{"compound": "perovskite BaTiO3 with 1 K for Ba and 1 Nb for Ti in 8 formula units", "system": "one quasi-random cell, stress-free", "method": "PBEsol", "remark": "not checked against measurements", "energy relative to 0.875 perovskite BaTiO3 + 0.125 perovskite KNbO3 [meV per formula unit]": 18.7}